Computed values

Task: estimate the PBEsol result for TiO2 (anatase, 8 f.u. cell, 1 Si in place of Ti) (epitaxial (001) film at +2% misfit strain, P-42m symmetry, axes referred to the undistorted anatase cell, a ≤ b) (remark: the same calculation in PBEsol on the r2SCAN+rVV10 structure missed its lab check).
Answer: optical dielectric constant ε_opt (E ∥ a) 6.43, b-axis optical permittivity 6.43 and c-axis electronic dielectric constant 6.14

Q: What does RPBE + transition-state theory with r2SCAN vibrations give for the Rh adatom on Rh-terminated Pnma Rh2Si(100) (without reconstruction, thermodynamically most stable termination) (remark: the same calculation in r2SCAN missed its lab check on pure metals' adatoms)?
A: The decimal logarithm of the defect diffusivity in cm²/s for surface migration along [010] at 300 °C is -10.4, the base-10 logarithm of the surface mass-transport coefficient δD in cm³ s⁻¹ in the [010] direction at 100 °C, stoichiometric material is -28.1, the base-10 logarithm of the surface mass-transport coefficient δD in cm³ s⁻¹ in the [010] direction at 300 °C, stoichiometric material is -21.8 and the base-10 logarithm of the surface mass-transport coefficient δD in cm³ s⁻¹ in the [010] direction at 400 °C, stoichiometric material is -20.0.

Task: estimate the r2SCAN+rVV10 result for H2 adsorbed on a full inhibitor layer of bis(dimethylamino)dimethylsilane (bound by SiMe2(NMe2)2 → SiC4H12N* + C2H6N*; 1.1 per nm²) on TiN (100), bare (A = 1.78 nm² per cell).
Answer: shortest H–Ti distance between the molecule and the surface (H in the molecule, Ti in the surface) 2.21 angstrom, Δd/d_0 of the molecule's most elongated H-H bond upon adsorption 4 % and Bader charge of the adsorbate -0.04 e

Q: What does PBEsol ΔSCF on r2SCAN geometries give for a Cl interstitial next to a substitutional S dopant in diamond cubic elemental silicon (Fd-3m, #227) (charge +1, atom: Si with 3 Si at 2.33 to 2.38 Å, 1 S at 2.34 Å and 1 Cl at 3.00 Å, 2.3 Å from the defect) (remark: such values missed their lab check; one k-point can split like atoms by about 0.3 eV; the frozen core may make Si's shifts 10 to 20% too large)?
A: The Si 2p BE shift vs. pristine crystal is 0.90 eV.